Task: estimate the r2SCAN+rVV10 result for the Co6 cluster on a (101)-oriented α-cristobalite SiO$_{2}$ substrate with NH$_{2}$ at an areal density of 4.9 nm⁻² (lowest-energy geometry found, no chemical reaction with the support) (remark: this method missed its lab check; may include a change of the surface itself; rests on an intact structure that is metastable against reacting with the surface; the surface is metastable, as it has a lower form).
Answer: fragmentation energy, N → 4 + 2 atoms, both fragments adsorbed 3.08 eV

Q: What does r2SCAN+rVV10 give for an adsorbed tungsten cluster of 6 atoms on clean monoclinic WO$_{3}$(001) (lowest-energy geometry found, no chemical reaction with the support) (remark: this method missed its lab check; includes a change of depth between the clusters; rests on an intact structure that is metastable against reacting with the surface)?
A: The fragmentation energy, N → 4 + 2 atoms, both fragments adsorbed is 0.76 eV.

Q: What does r2SCAN+rVV10 give for an adsorbed Mn6 cluster on otherwise adsorbate-free wurtzite ZnO(10$\bar{1}$0) (lowest-energy geometry found, no chemical reaction with the support) (remark: this method missed its lab check; a larger cell may hold a lower, longer shape; rests on an intact structure that is metastable against reacting with the surface)?
A: The fragmentation energy, N → 4 + 2 atoms, both fragments adsorbed is 0.08 eV and the fragmentation energy, N → 3 + 3 atoms, both fragments adsorbed is 0.47 eV.

Q: What does RPBE give for Mn6 cluster adsorbed on clean RuAl(110) (lowest-energy geometry found, no chemical reaction with the support) (remark: the same calculation in r2SCAN+rVV10 missed its lab check; a larger cell may hold a lower, longer shape)?
A: The fragmentation energy, N → 4 + 2 atoms, both fragments adsorbed is 0.42 eV.

Q: What does DFT (PBEsol) give for a cluster of 6 palladium atoms on an octahedrally coordinated (1T) HfS$_{2}$ monolayer (lowest-energy geometry found, no chemical reaction with the support) (remark: the same calculation in r2SCAN+rVV10 missed its lab check; a larger cell may hold a lower, longer shape; rests on an intact structure that is metastable against reacting with the surface)?
A: The fragmentation energy, N → 4 + 2 atoms, both fragments adsorbed is -0.05 eV.